DFT results

rev-vdW-DF2//r²SCAN+rVV10 predicts that the etch step (*O)SiF3 + HF(g) → *OH + SiF4(g) (HF breaking the last Si-O back bond; once the site has reacted with 2 HF; the site also has a dative bond to *NH2) on amorphous Si$_2$N$_2$O with NH$_2$, OH and NH surface densities of 1.7, 3.4 and 3.4 nm⁻², respectively (at the Si that starts bonded to F at 1.64, F at 1.64, F at 1.67, N at 1.75 and O at 1.77 Å, whose 1.77 Å bond breaks, 1.18 nm² cell) (remark: not checked against measurements; one patch of a glass that a learned potential made; one site of one small amorphous model; the reference surface relaxed to a lower form; the surface is metastable, as it has a lower form) has an adsorption energy of the pre-reaction complex (negative if exothermic) of -0.68 eV and a ΔE$_{rxn}$ (separated reactants → separated products, best site found) of -0.45 eV.
r²SCAN with a full core hole gives an O atom (neighbours Ga at 1.86 Å (which has 4 O), Zn at 1.97 Å (4 O), In at 2.04 Å (5 O); 3.13 Å from the defect) at an O vacancy (charge 0; the missing O was bonded to 1 In and 2 Ga; nearest metals Ga at 1.5 Å, Ga at 1.6 Å, In at 2.3 Å, Zn at 3.1 Å and Ga at 3.4 Å) in amorphous In-Ga-Zn-O (In:Ga:Zn = 1:1:2) (1 eV broadening, energy scale calibrated to ZnO's measured peak) (remark: not checked against measurements; a learned potential made the glass) an O K-edge absorption intensity at the top of peak 1 of 2 (as a cross section) of 1.00 Mb and an O K-edge absorption cross section at the 2nd of 2 peaks of 0.49 Mb.
DFT (r2SCAN) gives an O atom (bonded to 2 In and 2 Ga; to 1 In and 2 Ga without the defect; 3.84 Å from the defect) at interstitial H (charge -1; as a hydroxyl; nearest metals In at 2.5 Å, In at 2.7 Å, Zn at 2.8 Å, Zn at 2.8 Å and In at 2.9 Å) in amorphous In-Ga-Zn oxide (In:Ga:Zn = 2:1:1) (remark: not checked against measurements; a learned potential made the glass; the structure isn't a minimum in HSE06; metals trap two of the electrons, and in HSE06 such forms are almost never as stable as charge +1; includes a lasting rearrangement of the glass; without the cell's charged background, about 0.2 eV higher per unit of positive charge; with the core hole its sign may differ) an O 1s binding energy shift without final-state effects, relative to the O average in the defect-free film of -0.12 eV and a defect-induced initial-state shift in the O 1s binding energy of the same atom of 0.15 eV.
r²SCAN on HSE06 geometries predicts that V$_{\mathrm{O}}$ in monoclinic Ga$_2$O$_3$ (charge +1, spin 1/2, on the O site with 3 Ga at a mean 1.91 Å, about Cs symmetry, nucleus: O with 4 Ga at 1.92 to 2.09 Å, 4.23 Å from the atom with the most spin) (remark: this charge is never the stable one; in a test radical the isotropic part was over 25% off the all-electron value) has an isotropic part of the ¹⁷O hyperfine tensor of -25.2 MHz and an anisotropic ¹⁷O hyperfine coupling constant b (A∥ = a + 2b) of -2.52 MHz.
r²SCAN+rVV10//rev-vdW-DF2 predicts that the reaction Ru(EtCp)* + H* → Ru* + EtCpH* on Ru/Si-terminated CsCl-type RuSi(110) (EtCpH: 1-ethylcyclopentadiene) (remark: this method puts whole depositions too far uphill) has a reaction energy relative to isolated adsorbed species, without coadsorbate interactions of 1.42 eV.
scalar-relativistic r²SCAN predicts that the Mn + Sr system (two neutral atoms in free space) (lowest electronic state found, head-on collision, by centre-of-mass energy) (remark: not checked against measurements) has a minimum interatomic separation R$_{min}$ in a collision at 1 eV of 2.209 angstrom, a minimum interatomic separation R$_{min}$ in a collision at 3 eV of 1.844 angstrom, a minimum interatomic separation R$_{min}$ in a collision at 10 eV of 1.544 angstrom, a minimum interatomic separation R$_{min}$ in a collision at 30 eV of 1.289 angstrom, a minimum interatomic separation R$_{min}$ in a collision at 100 eV of 1.025 angstrom and a minimum interatomic separation R$_{min}$ in a collision at 300 eV of 0.804 angstrom.
PBE0-D3(BJ)//ωB97X-D3(BJ) gives the gas-phase dissociative ionization e⁻ + B(OEt)2 → B(OEt)⁺ + OEt + 2 e⁻ (remark: not checked against measurements; a structure keeps a stray imaginary mode) a thermochemical threshold E$_{th}$(0 K) of 12.26 eV.
RPBE//rev-vdW-DF2 gives the reaction MoOF* → MoF* + O* on Mo(110) precovered with 8.9 C per nm² (1.12 nm² cell) (remark: the surface itself rearranges; the layer rearranges into a higher form than its reference, and a lower one may exist; an adsorbed state may be short-lived; the layer has a lower arrangement that the search missed; may include a further rebuilding of the surface; the top lies below the separated reactants or products) a barrier height from the adsorbed reactant to the transition state of -0.02 eV.
r²SCAN+rVV10 predicts that the reaction Al(CH3)3(g) → Al(CH3)2* + CH3* (dissociative adsorption) at two bonded surface atoms (bare Si and bare Si) on H-terminated Si(110) except at the reaction site (1.25 nm² cell) has a ΔZPE_ads before reaction of 0.00 eV and a ZPE correction to the reaction energy, separated reactants → product of 0.07 eV.
r²SCAN-D4//ωB97X-D3(BJ) predicts that the gas-phase dissociative ionization e⁻ + CFClBrI → CFBrI⁺ + Cl + 2 e⁻ has a thermochemical threshold E$_{th}$(0 K) of 10.82 eV.
ωB97M-V//r²SCAN+rVV10 gives the reaction O-H* + SiMe3Cl + NH3 → O-SiMe3* + NH3·HCl (first ligand exchange) on OH-terminated α-cristobalite SiO$_2$(101), 4.9 single SiOH/nm² (1.63 nm² cell) (remark: r2SCAN+rVV10 missed its lab check on barriers; a higher saddle may lie on the way; the saddle covers only a later part of the step) an E$_a$ (relative to the path's starting point) of 1.06 eV, an E$_{TS}$ − E(separated reactants) of -0.49 eV and an E$_a$,rev (from adsorbed products) of 1.18 eV.
CCSD(T)//ωB97X-D3(BJ) gives the gas-phase dissociative electron attachment e⁻ + GaH(OMe)2 → GaH(OMe)⁻ + OCH3 (remark: not checked against measurements) a thermochemical threshold E$_{th}$(0 K) of 2.47 eV.
PBE0-D3(BJ)/SMD//B3LYP-D4 predicts that the aqueous cleavage of the Si-N bond of Si(NH2)3-NHSi(CH3)3 (a cluster model of SiCN) by HF2⁻ (3 further explicit waters, etchant at 1 mol/L, associative path) (remark: this method missed its lab check; the change with temperature is unreliable; probably overstates the barrier, as another protonated group would leave first; ωB97M-V's Si-N barriers are far below those from measured etch rates) has a log10(k$_{Eyring}$/s⁻¹) per bond at 80 °C with 1 mol/L etchant of 6.2.
transition-state theory on optB88-vdW//r²SCAN+rVV10 (no better than guessing on published processes) predicts that the initial uptake of bis(ethylcyclopentadienyl)ruthenium after the inhibitor pyrrole (100 Pa; a full layer wherever it stays) on clean TiN(100) vs. amorphous Si$_3$N$_4$ (4.3 NH$_2$/nm², 4.3 NH/nm²) (precursor at 10 Pa) (remark: r2SCAN+rVV10 missed its lab check on sticking probabilities; first steps on ideal surfaces, not a film's selectivity; one patch of a glass that a learned potential made; the limits are for a further step that takes 1 s or no time; the slab has a lower form; this approach missed its lab check on selectivity; uptake on Si3N4 is rough; uptake on TiN(100) is rough) has a lower-bound estimate of the decadic logarithm of the uptake-rate ratio of TiN(100) to Si$_3$N$_4$ at 150 °C of -11.9, a lower-bound estimate of the decadic logarithm of the uptake-rate ratio of TiN(100) to Si$_3$N$_4$ at 250 °C of -12.0, a lower-bound estimate of the decadic logarithm of the uptake-rate ratio of TiN(100) to Si$_3$N$_4$ at 350 °C of -12.1, an upper limit of log10 of the uptake rate on TiN(100) over that on Si$_3$N$_4$ at 150 °C of -4.4, an upper limit of log10 of the uptake rate on TiN(100) over that on Si$_3$N$_4$ at 250 °C of -3.4 and an upper limit of log10 of the uptake rate on TiN(100) over that on Si$_3$N$_4$ at 350 °C of -2.8.
r²SCAN+rVV10 predicts that one N2 molecule on free-standing graphene with a divacancy whose 4 rim atoms are replaced by O (remark: r2SCAN+rVV10 missed its lab check on the few such cases measured) has a saddle-point energy for passage through the sheet, referenced to the gas phase of 4.64 eV, an E$_{ad}$ at the equilibrium physisorption distance (negative means bound) of -0.148 eV and an activation energy for permeation from the physisorbed state of 4.79 eV.
r²SCAN ΔSCF on r²SCAN+rVV10 geometries predicts that a C atom (in C8H10O2Ru; bonded to 2 H, C and Ru; one of 2 alike) of the adsorbed product of the step Ru(dmbd)(CO)3 → Ru(dmbd)(CO)2* + CO* (dmbd = 2,3-dimethylbutadiene) on bare (0001)-oriented cobalt surface (coverage 1.19 per nm²) (remark: not checked against measurements; the product may have lower forms) has a core-level C 1s binding-energy shift (relative to C bonded to 2 H, C and Ru in gaseous Ru(dmbd)(CO)3, after adding the adsorbate-free surface's work function) of -1.39 eV, an initial-state part of the C 1s shift (relative to C bonded to 2 H, C and Ru in gaseous Ru(dmbd)(CO)3, after adding the adsorbate-free surface's work function) of 0.75 eV and a final-state (screening) part of the C 1s shift (relative to C bonded to 2 H, C and Ru in gaseous Ru(dmbd)(CO)3, after adding the adsorbate-free surface's work function) of -2.14 eV.
HISS predicts that a Si dangling bond (backed by three Si) near the interface of SiO2 on Si0.75Ge0.25(001) strained to Si (0.8 Å into the Si0.75Ge0.25 from interface 2, total charge 0, reaction: Si• + H2 → Si-H + H) (remark: one path at one site in one model; the released atom ends up bonded, not free; an end point may not be fully relaxed; the path dips below its end; the same calculation in HSE06 missed its lab check) has a FS energy referenced to the separated reactants, neutral dangling bond and gas-phase H$_2$ of 0.56 eV.
ωB97M-V//ωB97X-D3(BJ) gives the gas-phase dissociation RhCp(CNMe)⁻ → RhCp⁻ + CNMe (CNMe: methyl isocyanide) (remark: not checked against measurements) a dissociation energy at 0 K of 2.24 eV.
DFT (r2SCAN) predicts that diffusion of N along the Σ11 (113)[1$\bar{1}$0] symmetric tilt GB in fcc Rh (remark: this method missed its lab check) has a total activation energy for diffusion along [1$\bar{1}$0] of 0.93 eV, a total activation energy for diffusion along [33$\bar{2}$] of 0.98 eV, a change in diffusion activation energy from bulk to boundary (direction of lowest activation energy) of -0.30 eV and an activation energy of the triple product sδD_gb minus that of bulk diffusion (easiest direction) of -0.83 eV.
r²SCAN with a full core hole predicts that an O atom (neighbours Zn at 1.97 Å (which has 4 O), Zn at 1.97 Å (4 O), In at 2.09 Å (5 O), In at 2.15 Å (5 O)) in amorphous In-Ga-Zn oxide (In:Ga:Zn = 5:1:6) (defect-free, quenched sample 2, 1 eV broadening, energy scale calibrated to ZnO's measured peak) (remark: not checked against measurements; a learned potential made the glass) has an O K-edge absorption intensity at the top of peak 1 of 4 (as a cross section) of 0.82 Mb, an O K-edge absorption cross section at the 2nd of 4 peaks of 1.05 Mb, an O K-edge NEXAFS cross section at the 3rd of 4 maxima of 0.98 Mb and a maximum cross-section of the 4th of 4 peaks in the O K-edge absorption spectrum of 0.43 Mb.
hybrid DFT (HSE06) predicts that O vacancy with added N near the amorphous Al$_2$O$_3$/amorphous InGaZnO$_4$ interface (0.6 Å into the amorphous Al2O3 from interface 1) (remark: one site in one model; a lower structure may be missing; a lower electronic state wasn't relaxed; includes a wider rearrangement of the stack; not checked against measurements) has a passivation reaction energy at the midgap Fermi level of amorphous InGaZnO$_4$, chemical potential set by N$_2$ molecules (negative if exothermic) of 3.62 eV and a reaction energy for passivating the defect with NH$_3$ and liberating 3/2 H$_2$, Fermi level at the middle of the amorphous InGaZnO$_4$ band gap (exothermic negative) of 4.73 eV.
transition-state theory on r²SCAN+rVV10 predicts that the reaction PH3(g) → PH2* + H* (dissociative adsorption; PH2 goes to the Si atom and H to the Sb atom) at the two atoms of one dimer (bare Si and bare Sb) on 2×1 reconstruction of the clean Si(001) surface (2.36 nm² cell) (remark: this method missed its lab check on barriers; the adsorbed state is at another site) has a log₁₀ of the first-order rate constant for reaction from the adsorbed state, in s⁻¹, at 400 °C of 2.6, a log₁₀ of the first-order rate constant for reaction from the adsorbed state, in s⁻¹, at 600 °C of 4.9, a log₁₀ of the first-order rate constant for reaction from the adsorbed state, in s⁻¹, at 800 °C of 6.4 and a log₁₀ of the first-order rate constant for reaction from the adsorbed state, in s⁻¹, at 1000 °C of 7.4.
r²SCAN ΔSCF on r²SCAN+rVV10 geometries gives an F atom (bonded to C, and to Ti of the surface; one of 2 alike) of intact adsorbed hexafluorobutadiene on clean TiN(100) (coverage 0.86 per nm²) (remark: not checked against measurements; partly dissociated, with a bond stretched by over 18%; at best metastable, as a reacted form is lower) a ΔE$_B$(F 1s) vs. C$_4$F$_6$(g) (F bound to C, 1.31 Å from its heavy neighbor) after adding the work function Φ of the adsorbate-free surface of -6.58 eV, an initial-state part of the F 1s shift (relative to F bonded to C in gaseous C4F6, 1.31 Å from its heavy neighbour, after adding the adsorbate-free surface's work function) of -3.10 eV and a final-state (screening) part of the F 1s shift (relative to F bonded to C in gaseous C4F6, 1.31 Å from its heavy neighbour, after adding the adsorbate-free surface's work function) of -3.48 eV.
DFT (r2SCAN) predicts that Al_N in the TiN(001)/a-HfO$_2$/TiN(001) stack with 5.2 excess O per nm² (0.7 Å from the electrode's outer plane at interface 1, at a site bonded to 1 Hf + 5 Ti, 8.6×10¹³ per cm²) (remark: one site in one model; the defect moves or rebonds away from this site; includes another atom's leaving its site; includes a wider rearrangement of the stack; only its sign was checked against measurements) has an electron injection barrier shift (positive = EWF increase) of -0.60 eV.